| crystal | symmetry | case | method | remark | result | observed |
|---|---|---|---|---|---|---|
| (101̄0)-oriented trigonal ordered Mg₀.₅Cd₀.₅Te surface | P3m1 | - | r²SCAN+rVV10 | - | E_surf 0.38 J/m² | - |
| rhombohedral ZnAl₄As₄Se | R3m | - | the study of doping limits (r²SCAN, against HSE06's band edges) | - | n-type doping limit below the CBM 0.59 eV; p-type Fermi-level pinning energy above the valence-band maximum 0.36 eV | - |
| TaWN | P4/nmm | - | r2SCAN | - | incompressibility 340 GPa | - |
| (111)-oriented cubic OsIrAl₂ surface | Fm3̄m | - | r2SCAN | - | work function φ 4.94 eV | - |
| (0001)-oriented 1:2 ordered perovskite Ba₃CoNb₂O₉ surface | - | - | r2SCAN | may be polar | E_surf 1.43 J/m² | - |
| W2Ga5 | P4/mbm | - | r2SCAN | - | mass per unit volume 10.68 g/cc; decomposition energy ΔEd (compound minus competing phases) 125 meV/atom; cohesive energy Ec 4.26 eV atom⁻¹; total density of states (TDOS) at EF 0.40 per eV per atom | - |
| (201̄)-oriented m-Nb₁₂O₂₉ surface | - | - | r2SCAN | - | work function φ 3.50 eV | - |
| triclinic Y₁₆MgRu₁₅O₄₈ | P1̄ | - | r2SCAN | the magnetic order is undecided | net magnetic moment μ 0.20 μB per atom | - |
| ZnAl₂O₄ spinel | Fd3̄m | - | r²SCAN+U | - | theoretical band gap 4.77 eV | - |
| Hf2Ti3Ge4 | Pnma | - | r²SCAN+rVV10 | - | weighted surface energy of the Wulff shape 2.17 J/m²; largest {hkl} Wulff area fraction 12 %; flatness of the minimum-surface-energy crystal shape 1.025; degree of elongation of the equilibrium particle shape 1.04; sphericity of the equilibrium crystal shape 0.97; formation energy ΔEf for a 5 nm crystallite -0.572 eV atom⁻¹ | - |
| cubic Cs₃Bi | Fm3̄m | - | r²SCAN+rVV10 | - | mass per unit volume 5.14 g/cc; decomposition energy ΔEd (compound minus competing phases) -106 meV/atom; cohesive energy Ec 1.75 eV atom⁻¹ | density 4.92 g/cm³ (β) |
| tetragonal Co₂BeSi | P4/mmm | - | r2SCAN | - | volume per atom 9.4 Å^3/atom | - |
| Nb3AlC2 | P63/mmc | dilute Sb solute | r2SCAN | - | Al-site substitutional solution enthalpy of Sb 0.10 eV; solution energy of Sb on the Al site at saturation 0.37 eV; relaxation volume of Sb on the Al site 2.8 Å3 | - |
| (100)-oriented orthorhombic Tb₃Au₃Ga₈ surface | Immm | - | r2SCAN | - | work function φ 4.27 eV | - |
| monoclinic Sc₃SiS₂ | C2/m | - | r2SCAN | - | weighted surface energy of the Wulff shape 0.72 J/m²; flatness of the minimum-surface-energy crystal shape 1; degree of elongation of the equilibrium particle shape 1.01; sphericity of the equilibrium crystal shape 0.81; formation energy ΔEf for a 5 nm crystallite -1.569 eV atom⁻¹ | - |
| (010)-oriented orthorhombic Mg₂Rh₃Zn surface | Cmmm | - | r2SCAN | - | E_surf 1.72 J/m² | - |
| sanmartinite (ZnWO₄) | - | - | r²SCAN+U+rVV10 | - | net magnetic moment μ 0.00 μB per atom | - |
| monoclinic KCu₃Sb₂ | C2/m | - | r2SCAN | - | formation energy per atom -0.16 eV atom⁻¹ | - |
| rhombohedral Cu₂MgSn₃S₈ | R3̄m | NSP calculation | r²SCAN+rVV10 | - | volume per atom 20.0 Å^3/atom | - |
| trigonal Ga₂S₃ | P3̄m1 | - | r²SCAN+rVV10 | - | energy barrier for interlayer sliding 2.20 meV Å⁻² | - |
| monoclinic Cu₂GaAlTe₄ | C2 | - | r²SCAN+rVV10 | - | net magnetic moment μ 0.00 μB per atom | - |
| orthorhombic ordered Sb₂Se₁.₅S₁.₅ | Pmc2₁ | - | r²SCAN+rVV10 | - | formation energy per atom -0.30 eV atom⁻¹ | - |
| (011̄2)-oriented rhombohedral ordered SnTe₀.₀₆₂₅S₁.₉₃₇₅ surface | R3m | - | r2SCAN | - | E_surf 0.42 J/m² | - |
| Hg3GeO4 | P1 | - | r2SCAN | - | shear elastic modulus 15 GPa; elastic modulus (E) 39 GPa | - |
| (101̄7)-oriented rhombohedral Ti₂NbMo₂ surface | R3̄m | - | r2SCAN | - | E_surf 2.61 J/m² | - |
| Zr4GaN2 | Cmcm | - | r2SCAN | - | resistivity–MFP product 21.6 10⁻¹⁶ Ω m²; (ρλ)_min (best transport axis) 11.3 10⁻¹⁶ Ω m²; resistivity × electron MFP, worst axis 40.6 10⁻¹⁶ Ω m²; current spin polarisation (positive for majority spin) 0.00 % | - |
| Ca4Al6O13 | I-43m | - | a search for hops corrected in HSE06 (with a learned potential, which alone relaxed some or all structures) | - | Em (Cu_i, lowest-barrier path, HSE06) 1.535 eV | - |
| SbB15Se16 | Cm | - | r2SCAN | - | high-frequency relative permittivity 7.93 | - |
| orthorhombic BaPbSi₂O₆ | Cmcm | - | r²SCAN+rVV10 | - | degree of elongation of the equilibrium particle shape 1.22; flatness of the minimum-surface-energy crystal shape 1.21; largest {hkl} Wulff area fraction 23 %; weighted surface energy of the Wulff shape 1.03 J/m²; formation energy ΔEf for a 5 nm crystallite -2.737 eV atom⁻¹; sphericity of the equilibrium crystal shape 0.93 | - |
| CaHf4N6 | Cmcm | - | HSE06 | - | formation energy per atom -1.70 eV atom⁻¹ | - |
| rhombohedral ZnAlPS | R3m | - | r2SCAN | - | shear elastic modulus 44 GPa; elastic modulus (E) 112 GPa | - |
| orthorhombic Ti₄BN₂ | Cmcm | neutral N-site vacancy | r2SCAN | - | M_tot(with vacancy) − M_tot(pristine) 0.00 Bohr magnetons | - |